Calculated properties

| formula | system | theory | remark | result |
|---|---|---|---|---|
| one Pd atom on unsupported 1H-MoS2 monolayer at 4% biaxial tensile strain with a closest pair of S vacancies split between the two faces | - | r²SCAN+rVV10 | not checked against measurements; assumes that the spin changes freely; leaving the opening costs more | through-sheet diffusion barrier from where the atom lands 1.23 eV |
| Sc single atom on defective free-standing 1H-WS2 monolayer with a seven-atom vacancy (1 W + its 6 S neighbours) | - | rev-vdW-DF2 on r²SCAN+rVV10 geometries | not checked against measurements; the empty opening is metastable; assumes that the spin changes freely; leaving the opening costs more | through-sheet diffusion barrier from where the atom lands 0.28 eV |
| one F atom on free-standing graphene with a six-atom hole (one ring) whose 6 rim atoms each carry one F | - | r²SCAN+rVV10 | r2SCAN+rVV10 missed the one such barrier measured; the atom probably desorbs more easily than it passes; changing places with one of the sheet's atoms may be far easier; changing places with one of the sheet's atoms is probably far easier | permeation barrier across the sheet relative to the landing site 2.82 eV |
| one Cs atom on free-standing monolayer 1H-MoS2 with Nb in place of one Mo | - | RPBE on r²SCAN+rVV10 geometries | not checked against measurements | through-sheet diffusion barrier from where the atom lands 15.65 eV |
| one Se atom on a free-standing h-BN sheet, one layer thick, with a 21.8° tilt boundary of pentagonal and heptagonal rings containing N–N bonds | side-asymmetric relaxed defect, upper side defined by convention | r²SCAN+rVV10 | r2SCAN+rVV10 missed the one such barrier measured; bonds of the sheet break open; the atom probably desorbs more easily than it passes | translocation barrier from the upper-side landing site 4.07 eV; below-to-above crossing barrier from the landing site 4.07 eV |
| one Sr atom on free-standing monolayer 1H-MoSe2 with a vacancy of one Mo and all its six Se neighbours | - | RPBE on r²SCAN+rVV10 geometries | not checked against measurements; the empty opening is metastable; leaving the opening costs more | through-sheet diffusion barrier from where the atom lands 0.51 eV |
| one F atom on free-standing single-layer 1H-WS2 with an opposite-face S divacancy of minimal separation | - | HSE06-D3(BJ) on r²SCAN+rVV10 geometries | r2SCAN+rVV10 missed the one such barrier measured; bonds of the sheet break open; only between two bound sites, not for getting free; partly strain, at r2SCAN+rVV10's lattice constant | permeation barrier across the sheet relative to the landing site 2.69 eV |
| one fluorine atom on free-standing monolayer hexagonal BN with a Stone–Wales defect | side-asymmetric relaxed defect, upper side defined by convention | HSE06-D3(BJ) on r²SCAN+rVV10 geometries | r2SCAN+rVV10 missed the one such barrier measured; bonds of the sheet break open; the atom heals the defect; partly strain, at r2SCAN+rVV10's lattice constant | translocation barrier from the upper-side landing site 3.53 eV; below-to-above crossing barrier from the landing site 3.53 eV; transition-state energy for permeation relative to the free atom 0.32 eV; energy relative to ½ F2 at the transition state for passing through 1.08 eV; energy relative to an adatom on the pristine sheet, at the transition state for passing through 1.41 eV |
| one Si atom on free-standing monolayer h-BN with a divacancy | - | r²SCAN+rVV10 | r2SCAN+rVV10 missed the one such barrier measured; a trap on the path costs more to leave; only between two bound sites, not for getting free; leaving the opening costs more | permeation barrier across the sheet relative to the landing site 0.25 eV |
| lone zirconium atom on a free-standing one-layer 1T-PtSe2 membrane with two Se vacancies, one in each face and as near each other as possible | - | r²SCAN+rVV10 | not checked against measurements; may not be converged; assumes that the spin changes freely; leaving the opening costs more | through-sheet diffusion barrier from where the atom lands 0.86 eV |